Task: estimate the r2SCAN+rVV10 result for C16H14O6Zn (space group P21).
Answer: elastic constant (C46) -3.1 GPa

Task: estimate the r²SCAN result for KEuW2O8 (space group C2/c).
Answer: elastic constant (C11) 123 GPa, elastic constant (C12) 55.1 GPa, elastic constant (C13) 70.7 GPa, elastic constant (C22) 155 GPa, elastic constant (C23) 81.9 GPa and elastic constant (C33) 156 GPa

Q: What does r²SCAN give for Co3Zn5 (space group Cmmm)?
A: The elastic constant (C44) is 97.4 GPa, the elastic constant (C55) is 96.1 GPa and the elastic constant (C66) is 97.1 GPa.

Q: What does r2SCAN+rVV10 give for Ba2ZnBiAs (space group Cmc2_1)?
A: The elastic constant (C44) is 12.2 GPa, the elastic constant (C55) is 28.8 GPa and the elastic constant (C66) is 27.9 GPa.

Task: estimate the r²SCAN result for Sc4Co5Al (space group P4/mmm).
Answer: elastic constant (C11) 200 GPa, elastic constant (C12) 63.4 GPa, elastic constant (C13) 53.7 GPa, elastic constant (C33) 228 GPa, elastic constant (C44) 60.6 GPa and elastic constant (C66) 86.1 GPa

Task: estimate the r²SCAN result for LaCuAu4Al2 (space group R-3m).
Answer: elastic constant (C11) 183 GPa, elastic constant (C12) 93.5 GPa, elastic constant (C13) 77.6 GPa, elastic constant (C33) 143 GPa, elastic constant (C44) 36.8 GPa and elastic constant (C14) -19.9 GPa

Task: estimate the r²SCAN result for Sc5Rh4Au (space group P4/mmm).
Answer: elastic constant (C11) 230 GPa, elastic constant (C12) 91.7 GPa, elastic constant (C13) 104 GPa, elastic constant (C33) 214 GPa, elastic constant (C44) 54.1 GPa and elastic constant (C66) 49.5 GPa

Task: estimate the r²SCAN result for Pd2Au3Sn2 (space group C2/m).
Answer: elastic constant (C46) 9.5 GPa

Q: What does r2SCAN+rVV10 give for Sr2LaYS4 (space group P2/m)?
A: The elastic constant (C44) is 62.2 GPa, the elastic constant (C55) is 61.3 GPa, the elastic constant (C66) is 46.8 GPa, the elastic constant (C15) is -23.1 GPa, the elastic constant (C25) is 23.8 GPa and the elastic constant (C35) is 0.3 GPa.

Task: estimate the r2SCAN+U result for CoFe3(PO4)4 (space group Pm).
Answer: elastic constant (C11) 133 GPa, elastic constant (C12) 6.6 GPa, elastic constant (C13) 51.1 GPa, elastic constant (C22) 137 GPa, elastic constant (C23) 4.1 GPa and elastic constant (C33) 164 GPa

Task: estimate the r²SCAN result for SrLa2In6 (space group P6/mmm).
Answer: elastic constant (C11) 107 GPa, elastic constant (C12) 30.6 GPa, elastic constant (C13) 36.6 GPa, elastic constant (C33) 46.7 GPa and elastic constant (C44) 41.9 GPa

Q: What does r2SCAN+rVV10 give for MnVS4 (space group P2/m)?
A: The elastic constant (C11) is 141 GPa, the elastic constant (C12) is 33.5 GPa, the elastic constant (C13) is 23.5 GPa, the elastic constant (C22) is 145 GPa, the elastic constant (C23) is 20.7 GPa and the elastic constant (C33) is 33.8 GPa.

Q: What does r2SCAN+rVV10 give for C7H3KN2O6 (space group C2/c)?
A: The elastic constant (C46) is -2.9 GPa.

Q: What does r²SCAN give for La2HfVN5 (space group Cmc2_1)?
A: The elastic constant (C11) is 312 GPa, the elastic constant (C12) is 105 GPa, the elastic constant (C13) is 70.9 GPa, the elastic constant (C22) is 186 GPa, the elastic constant (C23) is 120 GPa and the elastic constant (C33) is 172 GPa.

Task: estimate the r²SCAN result for Ba2HoCu3O6 (space group P4/mmm).
Answer: elastic constant (C11) 242 GPa, elastic constant (C12) 113 GPa, elastic constant (C13) 53.6 GPa, elastic constant (C33) 120 GPa, elastic constant (C44) 27.3 GPa and elastic constant (C66) 88.2 GPa

Q: What does r²SCAN give for AgZn3Al4 (space group C2/m)?
A: The elastic constant (C11) is 120 GPa, the elastic constant (C12) is 63.8 GPa, the elastic constant (C13) is 72.5 GPa, the elastic constant (C22) is 137 GPa, the elastic constant (C23) is 75.2 GPa and the elastic constant (C33) is 146 GPa.